Simulation summary

According to r2SCAN+rVV10, atomic N adsorbed on fluorinated rutile SnO2(110), with 4.7 terminal F and 4.7 bridging F per nm² (coverage of 0.78 nm⁻²) (remark: at best metastable, as a reacted form is lower in r2SCAN+rVV10) has a shortest adsorbate-surface N(ads)···Sn(surf) contact (non-bonded) of 3.73 Å.